Calculated properties

We ran MN15 on SrCuF4 [I4/mcm, no. 140] (remark: doubtful) and found that its calculated largest energy gap near the Fermi level is 6.783 eV. When Cr replacing Nb in pyrochlore Ca2Nb2O7 (1 in 8) is calculated with HSE06 (remark: doubtful: the run may have ended in a false, metastable or unconverged electronic or spin state), the calculated largest energy gap near the Fermi level is 1.354 eV, the calculated energy of the lowest unoccupied state relative to the highest occupied state is 0.000 eV and the largest on-site spin moment is 1.789 μB. When undoped Ca2Nb2O7 (phase not stated) is measured, the band gap is 4.3 eV (powder). We ran LDA on CoTeBr [Cm, no. 8] and found that its calculated largest energy gap near the Fermi level is 0.466 eV and its calculated energy of the lowest unoccupied state relative to the highest occupied state is 0.466 eV. When a neutral S interstitial in NaAuS2O8 [P21/c] (48-atom cell) is calculated with r2SCAN, the calculated largest energy gap near the Fermi level is 2.405 eV and the calculated energy of the lowest unoccupied state relative to the highest occupied state is 0.959 eV. We ran DD-RSH-CAM on neutral interstitial Si in LaBSiO5 stillwellite [P3_1, no. 144] (24-atom cell) and found that its calculated largest energy gap near the Fermi level is 4.947 eV and its calculated energy of the lowest unoccupied state relative to the highest occupied state is 4.947 eV. When Be4CdZn3Te8 [P3m1, no. 156] is calculated with PBEsol, the calculated largest energy gap near the Fermi level is 1.258 eV and the calculated energy of the lowest unoccupied state relative to the highest occupied state is 1.258 eV. When In5Ga3P6As2 [Pm, no. 6] is calculated with HSE06, the calculated largest energy gap near the Fermi level is 0.991 eV and the calculated energy of the lowest unoccupied state relative to the highest occupied state is 0.991 eV. We ran PBEsol on Se replacing Te in MgCdSTe [Pmm2, no. 25] (1 in 8) and found that its calculated largest energy gap near the Fermi level is 1.085 eV and its calculated energy of the lowest unoccupied state relative to the highest occupied state is 1.085 eV. When SnGeTe2 [Cm, no. 8] is calculated with N12, the calculated largest energy gap near the Fermi level is 0.316 eV and the calculated energy of the lowest unoccupied state relative to the highest occupied state is 0.316 eV. We ran DD-RSH-CAM on C replacing N (next to 4 Al) in ScAl3N4 [Amm2, no. 38] (1 in 32) (remark: doubtful) and found that its calculated largest energy gap near the Fermi level is 2.491 eV. When As replacing S in KHS [Cmcm, no. 63] (1 in 8) is calculated with PBEsol+D3(BJ), the calculated largest energy gap near the Fermi level is 1.821 eV and the calculated energy of the lowest unoccupied state relative to the highest occupied state is 0.139 eV. We ran HSE06+D3(BJ) on Hf2SnSSe5 [Cm, no. 8] and found that its calculated largest energy gap near the Fermi level is 0.730 eV and its calculated energy of the lowest unoccupied state relative to the highest occupied state is 0.730 eV. When chalcopyrite AgAlS2 is calculated with mBEEF, the calculated largest energy gap near the Fermi level is 2.737 eV and the calculated energy of the lowest unoccupied state relative to the highest occupied state is 2.737 eV. When it is measured, the band gap is 3.13 eV (chalcopyrite). When CaBi2O6 [P4_2/mnm, no. 136] is calculated with HSE06, the calculated largest energy gap near the Fermi level is 1.045 eV and the calculated energy of the lowest unoccupied state relative to the highest occupied state is 1.045 eV. We ran PBEsol on Cl replacing S (site 2 of 3) in La3AgSnS7 [P6_3, no. 173] (1 in 14) and found that its calculated largest energy gap near the Fermi level is 0.869 eV and its calculated energy of the lowest unoccupied state relative to the highest occupied state is 0.079 eV. We ran PBEsol on Cs2PdHgCl6 [I4/mmm, no. 139] and found that its calculated largest energy gap near the Fermi level is 1.020 eV and its calculated energy of the lowest unoccupied state relative to the highest occupied state is 1.020 eV. When Hf3ZrS6Se2 [Pm] is calculated with DD-RSH-CAM, the calculated largest energy gap near the Fermi level is 1.627 eV and the calculated energy of the lowest unoccupied state relative to the highest occupied state is 1.627 eV. When Zn replacing Cd in Cs2CdNiF6 [Fm-3m, no. 225] (1 in 4) is calculated with HLE16 (remark: not the ground state; doubtful), the calculated largest energy gap near the Fermi level is 3.246 eV. When SrSnGeO5 [C2/c, no. 15] is calculated with DD-r2SCANH, the calculated largest energy gap near the Fermi level is 5.813 eV and the calculated energy of the lowest unoccupied state relative to the highest occupied state is 5.813 eV. When Sn3Ge4SeTe6 [Cm] is calculated with HSE06, the calculated largest energy gap near the Fermi level is 0.311 eV and the calculated energy of the lowest unoccupied state relative to the highest occupied state is 0.311 eV. We ran LDA on N substituting for O (next to 2 Ge) in YAlGeO5 [Pbam] (1 in 20) and found that its calculated largest energy gap near the Fermi level is 3.636 eV and its calculated energy of the lowest unoccupied state relative to the highest occupied state is 0.000 eV. When In replacing Nb in monoclinic AlNbO4 (1 in 6) is calculated with HSE06, the calculated largest energy gap near the Fermi level is 2.475 eV, the calculated energy of the lowest unoccupied state relative to the highest occupied state is 1.367 eV, the net spin magnetisation per cell is 2 μB and the largest on-site spin moment is 0.894 μB. When a neutral P vacancy (site 2 of 3) in InAl4P5 [I-4m2] (50-atom cell) is calculated with PBE0 (remark: doubtful), the calculated largest energy gap near the Fermi level is 1.342 eV. We ran PBEsol on a neutral Cs vacancy in Cs3AuO [P63/mmc] (30-atom cell) and found that its calculated largest energy gap near the Fermi level is 1.511 eV and its calculated energy of the lowest unoccupied state relative to the highest occupied state is 0.038 eV. When W3Se2Te4 [P3m1, no. 156] is calculated with BEEF-vdW, the calculated largest energy gap near the Fermi level is 0.346 eV and the calculated energy of the lowest unoccupied state relative to the highest occupied state is 0.346 eV. When montebrasite (LiHAlPO5) is calculated with GW (G0W0 from r2SCAN), the calculated largest energy gap near the Fermi level is 9.035 eV and the calculated energy of the lowest unoccupied state relative to the highest occupied state is 9.035 eV. When Pb2GeBr6 [P-31m, no. 162] is calculated with HSE06, the calculated largest energy gap near the Fermi level is 2.959 eV and the calculated energy of the lowest unoccupied state relative to the highest occupied state is 2.959 eV. We ran HSE06+SOC on Sb replacing Mg in wurtzite MgSe (1 in 24) and found that its calculated largest energy gap near the Fermi level is 1.342 eV, its calculated energy of the lowest unoccupied state relative to the highest occupied state is 1.342 eV, its net spin magnetisation per cell is 0.956 μB, its largest on-site spin moment is 0.491 μB and its magnitude of the largest atomic orbital magnetic moment is 0.004 μB. Experimentally, undoped MgSe (zinc blende, F-43m) has a band gap of 4.05 eV (300 K). When scheelite-type YVO4 [I41/a] is calculated with DD-RSH-CAM, the calculated largest energy gap near the Fermi level is 5.836 eV and the calculated energy of the lowest unoccupied state relative to the highest occupied state is 5.836 eV. Experiment gives YVO4 (I41/amd) a band gap of 3.8 eV. We ran HSE06 on BaSn2F5I [Pmma] and found that its calculated largest energy gap near the Fermi level is 3.385 eV and its calculated energy of the lowest unoccupied state relative to the highest occupied state is 3.385 eV. When a neutral Mg vacancy (site 2 of 2) in Mg4SnSiO8 [P3m1] (42-atom cell) is calculated with GAM, the calculated largest energy gap near the Fermi level is 2.696 eV and the calculated energy of the lowest unoccupied state relative to the highest occupied state is 0.065 eV. We ran HSE06 on AgBSe2 [P1] and found that its calculated largest energy gap near the Fermi level is 1.813 eV and its calculated energy of the lowest unoccupied state relative to the highest occupied state is 1.813 eV.